DFT results

## SnZnTe<sub>2</sub> (tin zinc telluride) in P6<sub>3</sub>mc, 2D slab, 1 layer
PBEsol+D3(BJ) results
energy of cleavage: 0.6 J m-2

## MoSSe in Pmmn, 2D slab, 1 layer
HSE06+D3 results
energy of cleavage: 0.3 J m-2